Calculated properties

r2SCAN+rVV10 gives FePd2PtNi4 (Pmmm) (remark: doubtful: it includes the strain energy of another functional's geometry) an enthalpy of formation of -0.07 eV/atom.

GGA-PBEsol gives antifluorite magnesium silicide a minimum optical phonon frequency ω_min at the Γ point (imaginary modes negative) of 259.7 cm^-1.

GGA-PBEsol predicts that tetragonal FeNiLi2 (P4mm) has an enthalpy of formation of 0.14 eV/atom.

HSE06 hybrid DFT gives tetragonal HfNb2N (P4/nmm) a minimum optical phonon frequency ω_min at the Γ point (imaginary modes negative) of 75.04 cm^-1.